DFT results

Compound	Symmetry	Functional	Rigidity modulus [GPa]	Young's modulus E [GPa]	Transverse contraction ratio	Density ρ [g cm⁻³]	Hydrostatic bulk modulus [GPa]	AU
Hf6Al7	R-3m	DFT (r2SCAN)	97.2	232	0.19	8.86	125	0.03
Nb4InC2S	P-6m2	DFT (r2SCAN)	104	262	0.26	7.60	180	0.20
MnCo3Al4	P4/mmm	DFT (r2SCAN)	109	261	0.19	5.94	141	0.75
Sn3SeS2	P-3m1	r²SCAN+rVV10	33.4	84.2	0.26	5.53	58.9	2.0
MgNi6As4	P-6m2	DFT (r2SCAN)	37.7	104	0.39	7.66	152	0.28
HfV2Ga4	I4/mmm	DFT (r2SCAN)	94.3	228	0.21	8.65	128	0.36
Sr3Au2Bi2	C2/m	r²SCAN+rVV10	20.5	52.9	0.29	8.21	41.3	0.47
SrCaNF	R3m	DFT (r2SCAN)	38.3	96.2	0.26	3.91	64.9	0.47